First-principles data

Task: estimate the r²SCAN+rVV10 result for cubic Pt$_9$As$_6$Te$_2$(110) in Fm$\bar{3}$m.
Answer: E$_{vac}$ − E$_F$ 4.87 eV

Task: estimate the r2SCAN result for a (101)-oriented surface of potarite (PdHg) in P4/mmm.
Answer: E$_{vac}$ − E$_F$ 4.66 eV

Q: What does r2SCAN give for the (100) surface of PtCd in P4/mmm?
A: The E$_{vac}$ − E$_F$ is 4.21 eV.

Q: What does PBEsol give for cubic Pt$_2$HfIn(110) in Fm$\bar{3}$m?
A: The E$_{vac}$ − E$_F$ is 4.37 eV.

Task: estimate the r2SCAN result for tetragonal K$_2$Na$_{13}$(101) in P4$_2$/mnm.
Answer: E$_{vac}$ − E$_F$ 2.47 eV

Task: estimate the r²SCAN+rVV10 result for cubic Ca$_3$SbO(211) in Pm$\bar{3}$m.
Answer: E$_{vac}$ − E$_F$ 2.89 eV

Task: estimate the r2SCAN result for the (201) surface of PtCu in P4/mmm.
Answer: E$_{vac}$ − E$_F$ 5.06 eV

Q: What does PBEsol give for trigonal Y$_2$CdGa$_3$Ge(01$\bar{1}$5) in P$\bar{3}$m1?
A: The E$_{vac}$ − E$_F$ is 4.04 eV.

Q: What does r2SCAN give for a (101)-oriented surface of tetragonal dizirconium silicide (Zr$_2$Si) in I4/mcm?
A: The E$_{vac}$ − E$_F$ is 3.25 eV.

Q: What does r²SCAN+rVV10 give for tetragonal AcCuSb$_2$(103) in I4/mmm?
A: The E$_{vac}$ − E$_F$ is 3.49 eV.

Q: What does r2SCAN give for tetragonal Ta$_4$C$_5$(001) in I4/m?
A: The E$_{vac}$ − E$_F$ is 4.60 eV.

Q: What does r2SCAN give for monoclinic Cs$_3$Sc$_8$S$_{12}$(001) in P2/m?
A: The E$_{vac}$ − E$_F$ is 2.15 eV.

Task: estimate the r2SCAN result for tetragonal ScNi$_4$Ge$_2$(100) in P4$_2$/mnm (treated as non-magnetic).
Answer: E$_{vac}$ − E$_F$ 3.55 eV

Q: What does r2SCAN give for tetragonal ordered TiGa$_{0.5}$Al$_{0.5}$(102) in P4/mmm?
A: The E$_{vac}$ − E$_F$ is 4.35 eV.

Q: What does r2SCAN give for tetragonal HfTa$_2$Au(001) in P4/nmm?
A: The E$_{vac}$ − E$_F$ is 4.63 eV.

Q: What does r2SCAN give for orthorhombic Y$_5$RhSn$_4$(115) in Cmcm?
A: The E$_{vac}$ − E$_F$ is 3.84 eV.

Q: What does r²SCAN+rVV10 give for tetragonal LiRh$_4$InGa$_4$(121) in P4/m?
A: The E$_{vac}$ − E$_F$ is 4.65 eV.

Task: estimate the r2SCAN result for orthorhombic Sr$_3$Ni$_3$GeP$_2$(100) in Cmc2$_1$ (treated as non-magnetic).
Answer: E$_{vac}$ − E$_F$ 1.41 eV

Q: What does r2SCAN give for the (110) surface of MgFeRh2 in Fm-3m?
A: The E$_{vac}$ − E$_F$ is 4.36 eV.

Task: estimate the r2SCAN result for tetragonal Sr$_2$MnFe$_3$As$_4$(113) in P4$_2$/mcm.
Answer: E$_{vac}$ − E$_F$ 3.69 eV

Task: estimate the vdW-DF3-opt2 result for monoclinic ordered Zr$_{0.5}$Ti$_{0.5}$Se$_2$(001) in P2/m.
Answer: E$_{vac}$ − E$_F$ 5.62 eV

Q: What does r²SCAN+rVV10 give for the (100) surface of LaReB4 in Pbam?
A: The E$_{vac}$ − E$_F$ is 3.83 eV.

Task: estimate the r²SCAN+rVV10 result for tetragonal Ba$_2$O(102) in P4/nmm.
Answer: E$_{vac}$ − E$_F$ 2.21 eV

Q: What does r2SCAN give for hexagonal Zr$_3$CuBe$_5$(30$\bar{3}$2) in P$\bar{6}$2m?
A: The E$_{vac}$ − E$_F$ is 3.71 eV.